ScAu2Zn (space group Fm-3m), (111) surface; r2SCAN meta-GGA; WF 4.49 eV